With harmonic transition-state theory on optB88-vdW//rev-vdW-DF2, we obtain for the surface reaction Mo(PF2)(PF3)_ads → Mo(PF2)_ads + PF3_ads over Mo(110) (remark: the same calculation in rev-vdW-DF2 missed its lab check on barriers; no saddle was found on the path) a log10 of the forward rate constant in s⁻¹ (200 °C) of 8.8, a log10 of the forward rate constant in s⁻¹ (300 °C) of 9.7, a log10 of the forward rate constant in s⁻¹ (400 °C) of 10.3 and a log10 of the backward rate constant in s⁻¹ (300 °C, per site at unit coverages) of 12.6.

With harmonic transition-state theory on optB88-vdW//rev-vdW-DF2, we obtain for the reaction RhCl(CO)2* + Si* → Rh(CO)2* + SiCl* on Rh(111) precovered with 9.9 Si per nm² (1.01 nm² cell) (remark: the same calculation in rev-vdW-DF2 missed its lab check on clean surfaces' barriers; a pose with a barely broken bond is lower; an adsorbed state may be short-lived; it may split as it lands; the surface itself rearranges; the path may rise further; only an estimate, as no saddle converged; may be too fast, as any rise to the separated fragments isn't counted) a log10 of the forward rate constant in s⁻¹ (200 °C, per site at unit coverages) of 13.0, a log10 of the forward rate constant in s⁻¹ (300 °C, per site at unit coverages) of 13.1 and a log10 of the forward rate constant in s⁻¹ (400 °C, per site at unit coverages) of 13.1.

Calculations on the surface reaction CCH2CH2CO_ads → CCHCH2CO_ads + H_ads on single-crystal Ru(0001) with harmonic transition-state theory on rev-vdW-DF2 (remark: this method missed its lab check on barriers) yield a log10 of the forward rate constant in s⁻¹ (200 °C) of 9.2, a log10 of the forward rate constant in s⁻¹ (300 °C) of 9.9, a log10 of the forward rate constant in s⁻¹ (400 °C) of 10.3 and a log10 of the backward rate constant in s⁻¹ (300 °C, per site at unit coverages) of 8.2.

With harmonic transition-state theory on rev-vdW-DF2, we obtain for the reaction Ti(CH3CH(CH2)CH3)F3* → TiF3* + CH3CH(CH2)CH3* on Al-terminated Al3Ti(110) (remark: this method missed its lab check on barriers; the saddle has no imaginary mode on a rigid slab; the program warned about an electronic state) a log10 of the forward rate constant in s⁻¹ (200 °C) of 4.0, a log10 of the forward rate constant in s⁻¹ (300 °C) of 5.6, a log10 of the forward rate constant in s⁻¹ (400 °C) of 6.8 and a log10 of the backward rate constant in s⁻¹ (300 °C, per site at unit coverages) of 9.8.

With harmonic transition-state theory on RPBE//rev-vdW-DF2, we obtain for the reaction Co(acac)* + H* → Co* + Hacac* on Al/Co-terminated CoAl(110) (Hacac: acetylacetone (enol), acac: acetylacetonate) (remark: the program warned about an electronic state; may include the slab's own magnetism; only an estimate, as no saddle converged) a log10 of the forward rate constant in s⁻¹ (200 °C, per site at unit coverages) of -4.5, a log10 of the forward rate constant in s⁻¹ (300 °C, per site at unit coverages) of -1.2 and a log10 of the forward rate constant in s⁻¹ (400 °C, per site at unit coverages) of 1.2.

Calculations on the surface reaction CH3CC(O)CCHCHC* + O* ⟶ CH2CC(O)CCHCHC* + OH* on the Ir(111) slab with harmonic transition-state theory on RPBE//rev-vdW-DF2 yield a log10 of the forward rate constant in s⁻¹ (200 °C, per site at unit coverages) of 1.2, a log10 of the forward rate constant in s⁻¹ (300 °C, per site at unit coverages) of 3.3, a log10 of the forward rate constant in s⁻¹ (400 °C, per site at unit coverages) of 4.8 and a log10 of the backward rate constant in s⁻¹ (300 °C, per site at unit coverages) of 2.3.

Calculations on the elementary step CH3CH2CH2* → CH3CHCH2* + H* at the Al/Ir-terminated (110) surface of IrAl with harmonic transition-state theory on rev-vdW-DF2 (remark: this method missed its lab check on barriers) yield a log10 of the forward rate constant in s⁻¹ (200 °C) of 7.7, a log10 of the forward rate constant in s⁻¹ (300 °C) of 8.6, a log10 of the forward rate constant in s⁻¹ (400 °C) of 9.2 and a log10 of the backward rate constant in s⁻¹ (300 °C, per site at unit coverages) of 2.3.

Calculations on the reaction cyclo[CH(SiH)CHCHCHCH]* → cyclo[CH(Si)CHCHCHCH]* + H* on Si-terminated ZrSi2(021) (axes c < a < b) with harmonic transition-state theory on r2SCAN+rVV10//rev-vdW-DF2 (remark: the same calculation in rev-vdW-DF2 missed its lab check on barriers; the barrier may be too low, as DFT didn't follow the whole path) yield a log10 of the forward rate constant in s⁻¹ (200 °C) of 10.1, a log10 of the forward rate constant in s⁻¹ (300 °C) of 11.0, a log10 of the forward rate constant in s⁻¹ (400 °C) of 11.6 and a log10 of the backward rate constant in s⁻¹ (300 °C, per site at unit coverages) of 5.1.